Compound & System & Functional & Remark & Shortest Mo-F bond distance [angstrom] & d_max(Mo–F) [angstrom] & Adsorbate–substrate bond distance d(Mo–Al) [angstrom] & Height above the topmost non-hydrogen atom of the adsorbate-free surface [angstrom] \\
\hline
Al(111) (clean surface) & Mo atom (in F4Mo; bonded to 4 F, and to Al of the surface) of reacted MoF6 (split into F4Mo (on Al) and 2 × F (on Al)), coverage 0.91 per nm² & r2SCAN+rVV10 & other products may be lower & 1.85 & 2.10 & 2.46 & 2.1 \\